Relaxed structures from a DFT study of Mn on Si's site at the perfect 60° dislocation in Si (Fd-3m)

They can include metastable forms and reference structures, such as a clean host or a free molecule. Learned potentials proposed many of the starting structures, and made any amorphous part.

The defect in the dipole's cell (MnSi575, net moment 3.4 μB), relaxed in r2SCAN:
576
Lattice="18.2425 -18.9558 -1.0481 21.6862 18.9558 0.6063 0 0 15.3992" pbc="T T T"
Si 23.813 -0.397 -0.193
Si 25.947 0.466 -0.21
Si 17.621 -2.76 -0.067
Si 19.822 -16.202 0.008
Si 22.106 -15.406 0.02
Si 20.048 -6.721 0.047
Si 22.258 -5.924 0.045
Si 15.472 -3.596 0.002
Si 22.083 -3.558 -0.043
Si 24.282 -2.739 -0.034
Si 15.495 -15.419 0.063
Si 15.643 -13.073 0.133
Si 22.27 -13.04 0.07
Si 24.54 -12.28 0.111
Si 17.846 -12.245 0.086
Si 17.892 -9.887 0.104
Si 24.587 -9.891 0.107
Si 20.102 -9.084 0.079
Si 13.499 -6.834 0.143
Si 26.858 -6.678 0.123
Si 15.64 -5.95 0.083
Mn 29.201 -3.256 0.056
Si 11.299 -3.176 0.139
Si 13.539 -9.152 0.172
Si 26.834 -9.09 0.168
Si 29.084 -5.781 0.229
Si 11.34 -9.884 0.341
Si 10.894 -0.928 0.328
Si 31.635 -2.572 0.415
Si 9.129 -6.141 0.479
Si 38.802 -0.423 0.512
Si 32.312 -0.304 0.452
Si 34.549 0.434 0.518
Si 6.914 -6.784 0.604
Si 9.146 -3.856 0.588
Si 34.969 2.754 0.728
Si 4.997 -2.744 0.755
Si 30.791 3.837 0.889
Si 33.023 6.767 0.877
Si 5.439 -0.409 0.967
Si 7.712 0.313 1.036
Si 1.149 0.411 0.972
Si 30.808 6.121 1
Si 29.051 0.888 1.139
Si 8.402 2.622 1.132
Si 28.597 9.866 1.139
Si 28.642 3.138 1.332
Si 10.843 3.292 1.34
Si 10.842 5.745 1.296
Si 26.439 6.815 1.334
Si 13.087 9.056 1.318
Si 26.398 9.134 1.307
Si 24.304 13.069 1.348
Si 17.675 5.915 1.434
Si 24.292 5.943 1.397
Si 13.096 6.633 1.36
Si 19.887 6.712 1.432
Si 19.835 9.076 1.402
Si 15.343 9.864 1.377
Si 22.046 9.881 1.377
Si 22.097 12.241 1.396
Si 15.391 12.259 1.377
Si 17.667 13.023 1.415
Si 24.465 15.421 1.419
Si 15.622 2.726 1.494
Si 22.305 2.75 1.54
Si 17.83 3.549 1.514
Si 24.455 3.592 1.474
Si 17.848 15.392 1.466
Si 20.129 16.189 1.475
Si 13.974 -0.454 1.671
Si 20.533 -0.41 1.722
Si 27.162 -0.285 1.734
Si 16.113 0.39 1.66
Si 22.71 0.408 1.725
Si 18.759 -15.399 1.945
Si 18.746 -3.567 1.876
Si 25.51 -3.506 1.92
Si 14.374 -2.805 1.921
Si 20.928 -2.759 1.863
Si 27.713 -2.599 1.926
Si 16.525 -16.236 1.969
Si 18.93 -13.038 2.002
Si 21.167 -12.239 1.995
Si 21.219 -9.87 2.005
Si 16.795 -9.097 2.034
Si 23.455 -9.083 2.019
Si 16.736 -6.743 2.009
Si 23.419 -6.702 1.981
Si 18.921 -5.928 1.964
Si 25.654 -5.893 2.008
Si 12.362 -3.907 2.044
Si 14.575 -12.262 2.066
Si 14.611 -9.925 2.094
Si 27.977 -9.925 2.11
Si 30.235 -6.661 2.127
Si 12.435 -6.189 2.119
Si 32.52 -5.875 2.246
Si 10.236 -9.164 2.303
Si 32.72 -3.485 2.289
Si 31.187 0.705 2.25
Si 10.23 -6.864 2.365
Si 35.037 -2.766 2.373
Si 35.521 -0.427 2.44
Si 8.128 -2.949 2.547
Si 37.783 0.381 2.459
Si 5.867 -5.963 2.551
Si 5.943 -3.636 2.65
Si 33.953 3.615 2.667
Si 10.847 -0.896 2.772
Si 31.749 2.93 2.758
Si 34.055 5.944 2.775
Si 2.195 -0.396 2.899
Si 4.482 0.406 2.936
Si 8.57 -0.667 2.957
Si 4.955 2.743 2.994
Si 29.716 6.826 2.974
Si 29.697 9.128 3.036
Si 7.3 3.466 3.059
Si 7.42 5.856 3.092
Si 27.551 6.041 3.24
Si 9.709 6.599 3.199
Si 11.975 9.881 3.239
Si 25.309 9.935 3.225
Si 12.149 2.627 3.321
Si 14.286 5.876 3.308
Si 16.52 6.694 3.346
Si 23.188 6.732 3.32
Si 16.481 9.074 3.311
Si 23.135 9.086 3.296
Si 18.72 9.862 3.327
Si 18.775 12.231 3.338
Si 25.346 12.261 3.26
Si 21.015 13.032 3.332
Si 25.553 2.803 3.416
Si 14.396 3.495 3.384
Si 21.174 3.56 3.446
Si 27.649 3.715 3.361
Si 21.004 5.919 3.364
Si 21.2 15.393 3.392
Si 23.442 16.221 3.372
Si 12.69 0.309 3.5
Si 18.99 2.75 3.461
Si 17.218 -0.421 3.627
Si 19.382 0.402 3.619
Si 23.92 -0.391 3.671
Si 26.084 0.495 3.671
Si 15.483 -3.601 3.848
Si 22.096 -3.555 3.809
Si 17.63 -2.765 3.791
Si 24.309 -2.742 3.824
Si 19.826 -16.195 3.861
Si 15.464 -15.433 3.899
Si 22.107 -15.393 3.871
Si 22.274 -13.027 3.919
Si 17.839 -12.252 3.934
Si 20.1 -9.085 3.927
Si 20.049 -6.72 3.894
Si 15.64 -5.956 3.938
Si 22.262 -5.923 3.892
Si 29.09 -3.322 3.908
Si 11.22 -2.996 3.852
Si 15.63 -13.078 3.972
Si 24.547 -12.264 3.957
Si 17.888 -9.891 3.953
Si 24.594 -9.871 3.954
Si 26.851 -9.073 4.012
Si 13.512 -6.873 4.047
Si 26.841 -6.647 3.961
Si 29.099 -5.772 4.012
Si 13.543 -9.183 4.051
Si 11.337 -9.906 4.197
Si 31.527 -2.649 4.168
Si 32.066 -0.308 4.198
Si 9.138 -6.096 4.317
Si 34.409 0.407 4.323
Si 6.924 -6.758 4.445
Si 9.138 -3.798 4.412
Si 38.819 -0.427 4.371
Si 5.021 -2.746 4.622
Si 34.922 2.732 4.559
Si 33.013 6.742 4.735
Si 1.143 0.419 4.82
Si 30.802 3.782 4.764
Si 5.54 -0.421 4.858
Si 30.799 6.079 4.863
Si 7.883 0.292 4.974
Si 8.435 2.627 4.993
Si 28.6 9.89 4.983
Si 26.427 6.855 5.129
Si 26.395 9.166 5.127
Si 10.858 3.299 5.2
Si 10.848 5.748 5.152
Si 24.294 5.946 5.24
Si 13.102 6.627 5.22
Si 13.094 9.045 5.177
Si 15.346 9.861 5.23
Si 22.047 9.883 5.227
Si 22.099 12.243 5.249
Si 15.393 12.256 5.223
Si 24.31 13.065 5.21
Si 15.609 2.727 5.342
Si 28.717 2.978 5.321
Si 24.448 3.592 5.328
Si 17.671 5.911 5.286
Si 19.884 6.709 5.285
Si 19.835 9.075 5.254
Si 17.67 13.017 5.268
Si 17.872 15.382 5.331
Si 24.48 15.42 5.284
Si 20.143 16.186 5.335
Si 22.301 2.754 5.382
Si 17.825 3.543 5.364
Si 13.841 -0.5 5.494
Si 16.007 0.378 5.494
Si 22.712 0.409 5.542
Si 20.547 -0.412 5.552
Si 18.754 -3.571 5.729
Si 20.938 -2.761 5.713
Si 27.246 -0.321 5.66
Si 16.505 -16.233 5.811
Si 18.749 -15.402 5.793
Si 21.166 -12.24 5.847
Si 23.418 -6.702 5.832
Si 18.929 -5.93 5.815
Si 12.288 -3.739 5.806
Si 25.542 -3.507 5.776
Si 14.373 -2.809 5.758
Si 27.795 -2.642 5.815
Si 18.925 -13.041 5.851
Si 14.591 -12.277 5.921
Si 21.218 -9.87 5.855
Si 16.8 -9.096 5.885
Si 23.457 -9.083 5.871
Si 16.745 -6.741 5.86
Si 12.386 -6.063 5.935
Si 25.655 -5.89 5.868
Si 14.628 -9.951 5.954
Si 27.976 -9.911 5.96
Si 30.226 -6.606 5.982
Si 10.239 -9.145 6.144
Si 32.518 -5.868 6.09
Si 32.638 -3.476 6.122
Si 10.221 -6.843 6.205
Si 34.991 -2.756 6.19
Si 35.465 -0.418 6.248
Si 31.372 0.647 6.217
Si 37.753 0.385 6.286
Si 5.885 -5.958 6.407
Si 8.191 -2.949 6.42
Si 29.092 0.876 6.4
Si 5.989 -3.628 6.513
Si 33.996 3.62 6.53
Si 31.809 2.93 6.631
Si 34.071 5.946 6.63
Si 2.178 -0.392 6.731
Si 4.445 0.42 6.747
Si 4.955 2.751 6.836
Si 29.707 6.847 6.814
Si 8.772 -0.724 6.914
Si 7.302 3.484 6.9
Si 7.421 5.87 6.938
Si 29.7 9.146 6.877
Si 9.71 6.61 7.046
Si 27.576 3.889 7.129
Si 27.501 6.171 7.058
Si 23.14 9.09 7.144
Si 11.965 9.911 7.072
Si 25.327 9.91 7.085
Si 25.365 12.248 7.115
Si 12.152 2.595 7.181
Si 14.394 3.482 7.24
Si 14.284 5.865 7.165
Si 21.012 5.917 7.213
Si 16.516 6.689 7.198
Si 23.196 6.738 7.166
Si 16.479 9.07 7.164
Si 18.718 9.858 7.179
Si 18.771 12.226 7.191
Si 21.011 13.028 7.184
Si 21.199 15.388 7.248
Si 23.432 16.225 7.219
Si 18.992 2.75 7.309
Si 25.56 2.791 7.251
Si 21.178 3.556 7.296
Si 17.216 -0.418 7.44
Si 12.752 0.282 7.423
Si 19.392 0.402 7.446
Si 23.82 -0.402 7.508
Si 25.963 0.438 7.495
Si 17.617 -2.761 7.629
Si 19.823 -16.199 7.708
Si 22.109 -15.4 7.72
Si 20.049 -6.721 7.746
Si 22.262 -5.924 7.745
Si 15.468 -3.597 7.7
Si 22.106 -3.558 7.657
Si 24.319 -2.739 7.672
Si 15.477 -15.434 7.762
Si 15.635 -13.082 7.833
Si 22.275 -13.031 7.77
Si 17.841 -12.251 7.786
Si 24.549 -12.266 7.81
Si 17.89 -9.89 7.804
Si 24.596 -9.871 7.807
Si 20.101 -9.085 7.779
Si 13.498 -6.834 7.842
Si 26.843 -6.642 7.821
Si 15.639 -5.95 7.782
Si 29.094 -3.3 7.836
Si 11.298 -3.177 7.838
Si 13.538 -9.152 7.872
Si 26.852 -9.069 7.867
Si 29.098 -5.754 7.891
Si 11.339 -9.883 8.041
Si 10.894 -0.929 8.028
Si 31.541 -2.637 8.057
Si 32.227 -0.326 8.145
Si 9.129 -6.141 8.179
Si 38.799 -0.423 8.212
Si 34.504 0.394 8.216
Si 6.915 -6.784 8.303
Si 9.145 -3.856 8.288
Si 34.944 2.73 8.426
Si 5.002 -2.744 8.456
Si 30.793 3.837 8.591
Si 33.022 6.767 8.577
Si 5.443 -0.408 8.667
Si 7.715 0.314 8.736
Si 1.149 0.413 8.672
Si 30.808 6.123 8.7
Si 29.044 0.909 8.848
Si 8.403 2.624 8.832
Si 28.597 9.867 8.839
Si 28.637 3.158 9.036
Si 10.844 3.295 9.041
Si 10.842 5.749 8.996
Si 26.438 6.817 9.035
Si 13.084 9.069 9.02
Si 26.398 9.135 9.007
Si 24.306 13.068 9.048
Si 17.675 5.915 9.134
Si 24.291 5.945 9.089
Si 13.095 6.64 9.062
Si 19.888 6.71 9.131
Si 19.836 9.074 9.103
Si 15.342 9.867 9.078
Si 22.048 9.88 9.076
Si 22.099 12.239 9.097
Si 15.385 12.263 9.078
Si 17.662 13.023 9.115
Si 24.473 15.419 9.121
Si 15.623 2.723 9.194
Si 22.306 2.75 9.236
Si 17.83 3.549 9.213
Si 24.454 3.596 9.161
Si 17.831 15.393 9.168
Si 20.121 16.189 9.177
Si 13.974 -0.455 9.37
Si 20.531 -0.41 9.416
Si 16.114 0.388 9.358
Si 22.708 0.407 9.422
Si 27.176 -0.291 9.453
Si 18.756 -15.399 9.643
Si 18.743 -3.568 9.567
Si 25.539 -3.494 9.64
Si 14.372 -2.805 9.62
Si 20.924 -2.76 9.551
Si 16.519 -16.237 9.668
Si 18.929 -13.038 9.701
Si 21.168 -12.236 9.695
Si 21.221 -9.868 9.704
Si 16.794 -9.099 9.734
Si 23.459 -9.077 9.722
Si 16.736 -6.745 9.708
Si 23.421 -6.696 9.683
Si 18.921 -5.929 9.662
Si 25.657 -5.88 9.725
Si 12.361 -3.908 9.744
Si 27.783 -2.604 9.717
Si 14.573 -12.264 9.765
Si 14.61 -9.927 9.793
Si 27.974 -9.914 9.814
Si 12.435 -6.189 9.819
Si 30.221 -6.604 9.856
Si 10.236 -9.163 10.003
Si 32.515 -5.875 9.955
Si 32.629 -3.489 10.005
Si 31.168 0.704 9.97
Si 10.23 -6.864 10.065
Si 34.986 -2.762 10.055
Si 35.501 -0.43 10.14
Si 8.13 -2.949 10.247
Si 37.771 0.38 10.154
Si 5.867 -5.963 10.251
Si 5.946 -3.637 10.35
Si 33.951 3.611 10.367
Si 10.849 -0.896 10.473
Si 31.747 2.931 10.46
Si 34.053 5.941 10.474
Si 2.198 -0.396 10.596
Si 4.484 0.408 10.634
Si 8.572 -0.667 10.657
Si 4.957 2.745 10.693
Si 29.715 6.827 10.674
Si 29.697 9.129 10.736
Si 7.302 3.469 10.758
Si 7.422 5.861 10.793
Si 27.55 6.044 10.942
Si 9.71 6.605 10.898
Si 11.962 9.912 10.929
Si 25.31 9.934 10.926
Si 12.15 2.627 11.02
Si 14.287 5.876 11.005
Si 16.52 6.696 11.046
Si 23.189 6.731 11.017
Si 16.479 9.077 11.013
Si 23.136 9.085 10.994
Si 18.72 9.862 11.026
Si 18.772 12.231 11.038
Si 25.348 12.261 10.96
Si 21.014 13.031 11.03
Si 25.544 2.819 11.102
Si 14.398 3.494 11.082
Si 21.175 3.559 11.143
Si 27.647 3.719 11.07
Si 21.005 5.918 11.062
Si 21.202 15.392 11.086
Si 23.444 16.221 11.069
Si 12.691 0.308 11.199
Si 18.99 2.75 11.159
Si 17.218 -0.423 11.325
Si 19.381 0.402 11.316
Si 23.911 -0.385 11.368
Si 26.066 0.523 11.36
Si 15.482 -3.601 11.545
Si 22.079 -3.553 11.494
Si 17.629 -2.766 11.486
Si 24.282 -2.739 11.513
Si 19.825 -16.195 11.557
Si 15.462 -15.434 11.599
Si 22.106 -15.393 11.568
Si 22.274 -13.027 11.618
Si 17.839 -12.253 11.633
Si 20.099 -9.086 11.627
Si 20.049 -6.72 11.593
Si 15.639 -5.956 11.637
Si 22.261 -5.921 11.594
Si 11.222 -2.996 11.553
Si 15.629 -13.079 11.671
Si 24.546 -12.263 11.658
Si 17.888 -9.891 11.652
Si 24.594 -9.87 11.657
Si 26.85 -9.07 11.72
Si 13.511 -6.874 11.746
Si 26.838 -6.644 11.678
Si 13.542 -9.184 11.751
Si 29.088 -5.755 11.768
Si 29.055 -3.299 11.755
Si 11.336 -9.907 11.896
Si 31.506 -2.644 11.931
Si 32.061 -0.308 11.917
Si 9.138 -6.095 12.017
Si 34.406 0.406 12.03
Si 6.925 -6.757 12.145
Si 9.139 -3.797 12.113
Si 38.817 -0.428 12.063
Si 5.022 -2.746 12.321
Si 34.92 2.731 12.261
Si 33.012 6.741 12.434
Si 1.141 0.419 12.513
Si 30.798 3.779 12.467
Si 5.54 -0.421 12.557
Si 30.798 6.076 12.562
Si 7.883 0.292 12.673
Si 8.435 2.628 12.692
Si 28.601 9.891 12.683
Si 10.848 5.75 12.85
Si 26.427 6.855 12.831
Si 26.395 9.166 12.828
Si 10.858 3.3 12.898
Si 24.293 5.949 12.939
Si 13.1 6.634 12.909
Si 13.089 9.056 12.868
Si 15.342 9.867 12.93
Si 22.048 9.88 12.927
Si 22.099 12.241 12.947
Si 15.385 12.264 12.941
Si 24.31 13.065 12.909
Si 15.611 2.726 13.04
Si 28.718 2.962 13.022
Si 24.444 3.598 13.024
Si 17.672 5.911 12.984
Si 19.885 6.709 12.984
Si 19.835 9.075 12.953
Si 17.665 13.019 12.966
Si 17.855 15.385 13.011
Si 24.481 15.42 12.981
Si 20.133 16.186 13.018
Si 22.297 2.757 13.082
Si 17.826 3.543 13.063
Si 13.842 -0.5 13.194
Si 20.543 -0.411 13.25
Si 16.009 0.378 13.194
Si 22.706 0.414 13.241
Si 27.199 -0.285 13.334
Si 18.75 -3.57 13.425
Si 20.93 -2.759 13.407
Si 16.51 -16.232 13.509
Si 18.751 -15.402 13.491
Si 18.926 -13.041 13.55
Si 21.165 -12.241 13.546
Si 23.419 -6.703 13.534
Si 18.928 -5.929 13.514
Si 12.29 -3.739 13.507
Si 25.478 -3.503 13.458
Si 14.376 -2.809 13.458
Si 14.592 -12.276 13.62
Si 21.216 -9.872 13.554
Si 16.8 -9.096 13.584
Si 23.453 -9.085 13.573
Si 16.745 -6.741 13.558
Si 12.387 -6.064 13.635
Si 25.652 -5.888 13.585
Si 27.648 -2.571 13.591
Si 14.628 -9.951 13.653
Si 27.976 -9.916 13.664
Si 30.218 -6.625 13.724
Si 10.239 -9.146 13.843
Si 32.508 -5.855 13.808
Si 10.222 -6.844 13.905
Si 32.672 -3.458 13.867
Si 35.012 -2.758 13.883
Si 35.48 -0.417 13.949
Si 31.376 0.639 13.939
Si 37.761 0.385 13.981
Si 5.884 -5.958 14.106
Si 8.19 -2.949 14.12
Si 29.087 0.85 14.094
Si 5.987 -3.628 14.213
Si 33.995 3.621 14.232
Si 31.808 2.926 14.333
Si 34.071 5.947 14.329
Si 2.175 -0.392 14.427
Si 4.443 0.418 14.444
Si 4.954 2.749 14.534
Si 29.707 6.847 14.513
Si 8.771 -0.724 14.614
Si 7.3 3.482 14.598
Si 7.419 5.867 14.637
Si 29.701 9.146 14.576
Si 9.709 6.607 14.745
Si 27.578 3.882 14.829
Si 27.504 6.165 14.757
Si 23.14 9.088 14.846
Si 11.97 9.902 14.769
Si 25.327 9.911 14.785
Si 25.364 12.248 14.815
Si 12.152 2.596 14.879
Si 14.394 3.485 14.936
Si 14.283 5.869 14.858
Si 21.012 5.918 14.914
Si 16.516 6.689 14.896
Si 23.197 6.735 14.869
Si 16.478 9.07 14.861
Si 18.717 9.859 14.876
Si 18.771 12.228 14.888
Si 21.011 13.028 14.88
Si 21.192 15.389 14.937
Si 23.427 16.225 14.913
Si 18.993 2.75 15.009
Si 25.55 2.807 14.952
Si 21.179 3.558 14.998
Si 17.217 -0.417 15.141
Si 12.753 0.282 15.122
Si 19.393 0.401 15.148
